Simulation summary

crystal & case & functional & remark & direct multiphonon hole capture cross-section at 300 K, charge state +2 [cm²] \\
\hline
baddeleyite-type HfO$_{2}$ & Os substitutional on Hf, net spin 1 μB at charge +3 and 2 μB at charge +2 & DD-r2SCAN + one-dimensional multiphonon theory with HSE06 coupling & the host also self-traps holes; the repulsion is overstated; such values missed their lab check badly, and real capture can be far faster & 5.1e-23 \\